## PtCoCuAl intermetallic in #99
PBEsol results
total magnetic moment per atom: 0.27 μB/atom

## cesium nickel cadmium oxide Cs6NiCdO2 in #187, (10-10) biaxial strain, ε = -1%
PBE results
total magnetic moment per atom: 0.01 μB/atom

## KMoTl2F6 in Fm-3m
LDA results
total magnetic moment per atom: 0.30 μB/atom

## magnesium chromium iron oxide MgCrFe4O8 in #44
r²SCAN results
total magnetic moment per atom: 0.26 μB/atom

## manganese rhenium oxide Mn5Re2O12 in #12
r²SCAN results
total magnetic moment per atom: 1.21 μB/atom

## gadolinium indium arsenide Gd3In2As4 in #58
PBE+U results
total magnetic moment per atom: 0.00 μB/atom

## CePd2Ga2 in P4/nmm, -0.75% biaxial strain in the (110) plane
PBEsol results
total magnetic moment per atom: 0.14 μB/atom

## manganese zinc sulfide MnZnS2 in #8, +1.5% (001) biaxial strain, out-of-plane dimension fixed
PBEsol results
total magnetic moment per atom: 0.00 μB/atom